First-principles data

Calculations on portlandite CaH$_{2}$O$_{2}$ with optB88-vdW yield an a-axis length of 3.583 Å and a c of 4.823 Å. When it is measured, a = 3.593 Å (portlandite, cadmium iodide type).